rev-vdW-DF2 predicts that CH3OH* dissociation into CH3* and OH* on Mo(111) has a transition-state C–O bond length for the bond being broken of 1.85 Å, an abs(ν_imag) at the TS, rigid slab of 521 cm⁻¹, a transition-state net Bader charge of the adsorbate of -0.41 e and a change in forward activation energy on including zero-point energy of -0.14 eV.